First-principles data

- YbCu2 (I41/amd): PBEsol+SOC density of electronic states g(E) within roughly 0.4 eV on either side of the Fermi level 0.496 states/eV per atom